Calculated properties

With r2SCAN meta-GGA, we obtain for Ra<sub>3</sub>Ga<sub>2</sub>O<sub>6</sub> [I4/mmm] a modulus of rigidity (G) of 42 GPa and an elastic modulus of 109 GPa.
Calculations on BiInO<sub>2</sub> [R-3m] with r2SCAN+rVV10 yield a cell volume per atom of 17 Å³ per atom.
With HSE06 hybrid DFT, we obtain for ordered NaBr<sub>0.2</sub>Cl<sub>0.8</sub> [R-3m] a calculated min. direct gap of 5.53 eV.
With DFT (PBEsol), we obtain for an AlB2-type ThNi<sub>2</sub>(10-11) slab (no spin) a workfunction of 3.4 eV.
Calculations on interstitial Ag in Cu2CdSnSe2S2 [C2] with the study of a defect (r2SCAN, against HSE06's band edges) yield a ΔH<sub>f</sub> of the defect at E<sub>F</sub> = E<sub>VBM</sub> + E<sub>g</sub>/2 in its most favorable growth limit of 1.12 eV and an interstitial formation energy at mid-gap (elemental reference) of 1.12 eV.
With rev-vdW-DF2, we obtain for BiGaSe<sub>3</sub> [Ama2] a calculated min. direct gap of 1.11 eV.
Calculations on beta1-NiZn [P4/mmm] with r2SCAN meta-GGA yield a formation enthalpy of -0.2 eV per atom.
Calculations on HoPtBi [F-43m] with r2SCAN meta-GGA yield a formation enthalpy of -1.2 eV per atom.
With BEEF-vdW, on RPBE's structures, we obtain for a MoCoB(2 1 0) slab [Pnma] an E<sub>ads</sub> of CO (BEEF-vdW) of -1.92 eV.
With r2SCAN meta-GGA, we obtain for Pd3Bi2S2 [I213] a total magnetic moment per atom of 0.0 Bohr magnetons per atom.
With r2SCAN meta-GGA, we obtain for Fe<sub>5</sub>Ge<sub>2</sub> [R-3m] a total magnetic moment per atom of 1.8 Bohr magnetons per atom.
Calculations on PaMnSi<sub>2</sub> [Pnma] with r2SCAN meta-GGA yield a cell volume per atom of 17 Å³ per atom.
With r2SCAN meta-GGA, we obtain for CsCuO<sub>2</sub> [Cmcm] a bulk modulus B of 35 GPa.
With r2SCAN+D4, we obtain for VS<sub>3</sub> [P2<sub>1</sub>/m] a bulk modulus B of 40 GPa.
With r2SCAN meta-GGA, we obtain for L12 ScGa<sub>3</sub> [Pm-3m] a ρ of 6.24 g cm⁻³, a cohesive energy E<sub>c</sub> of 3.65 eV per atom and a DOS at the Fermi level of 0.435 per eV per atom.
With r2SCAN+rVV10, we obtain for an antifluorite K<sub>2</sub>O(1 1 1) slab an ionisation energy of 2.1 eV.
Calculations on LiMnI<sub>4</sub> [P2/m] with HSE06 hybrid DFT yield a calculated band gap of 0.0 eV.
With r2SCAN meta-GGA, we obtain for the (1-10) surface of Sc(NH3)Cl3 [P-1] a surface formation energy of 0.1 J/m^2.
Calculations on Sb<sub>4</sub>As<sub>3</sub>Te [Pm] with r2SCAN+rVV10 yield a total magnetic moment per atom of 0.0 Bohr magnetons per atom.
Calculations on Bi<sub>8</sub>SnGe<sub>7</sub>Se<sub>20</sub> [P3m1] with r2SCAN+rVV10 yield a total magnetic moment per atom of 0.0 Bohr magnetons per atom.
With r2SCAN meta-GGA, we obtain for Pr<sub>2</sub>(CN<sub>2</sub>)<sub>3</sub> [C2/m] a bulk modulus B of 96 GPa.
With r2SCAN meta-GGA, we obtain for Nb<sub>4</sub>GaC<sub>2</sub> [Cmcm] a cell volume per atom of 14 Å³ per atom.
With r2SCAN meta-GGA, we obtain for a NbCoB<sub>3</sub>(0 1 0) slab [Cmcm] (remark: on (010), C next to Co, H to B and Co) a r2SCAN energy of CH<sub>4</sub> fragments coadsorbed on neighboring sites of 0.51 eV.
With HSE06 hybrid DFT, we obtain for ZnAs [Pbca] a calculated min. direct gap of 1.39 eV.
With r2SCAN meta-GGA, we obtain for CdNiSnO<sub>4</sub> [Imma] a calculated min. direct gap of 0.63 eV.
With HSE06 hybrid DFT, we obtain for BiMgO3 [R3] a calculated band gap of 2.2 eV.
With r2SCAN meta-GGA, we obtain for KNa<sub>2</sub>AsO<sub>4</sub> [I-42m] a calculated min. direct gap of 4.62 eV.
Calculations on Sn<sub>3</sub>WO<sub>6</sub> [P-1] with HSE06 hybrid DFT yield a cell volume per atom of 16 Å³ per atom.
Calculations on BeSnP2 [I-42d] (wavelength: 450, thickness: 1000, diameter: 30, bias: 2, gap: HSE06, bands: semilocal) with a photodiode's simulation (drift-diffusion, with HSE06's gap and AMSET on r2SCAN's bands) yield a photodiode 3 dB bandwidth of 24.21 GHz, a QE at 450 nm of 99 %, a η × f<sub>3dB</sub> of 24.03 GHz and a J<sub>sat</sub> of 2482.3 A/cm².
With r2SCAN+rVV10, we obtain for Li<sub>2</sub>ReBr<sub>6</sub> [R-3] a ρ of 4.95 g cm⁻³, a signed distance to the hull of all other phases (positive above) of -37 meV atom⁻¹ and a cohesive energy E<sub>c</sub> of 3.26 eV per atom.
With r2SCAN meta-GGA, we obtain for TaRu<sub>5</sub>Si<sub>4</sub> [R-3m] a ρ of 10.12 g cm⁻³, a signed distance to the hull of all other phases (positive above) of 52 meV atom⁻¹, a cohesive energy E<sub>c</sub> of 6.40 eV per atom and a DOS at the Fermi level of 0.33 per eV per atom.
With r2SCAN meta-GGA, we obtain for B20-type RhGe a ρ of 9.87 g cm⁻³, a signed distance to the hull of all other phases (positive above) of 66 meV atom⁻¹, a cohesive energy E<sub>c</sub> of 5.15 eV per atom and a DOS at the Fermi level of 0.15 per eV per atom. Experimentally, RhGe (Pnma) has a density of 9.8 g/cm³.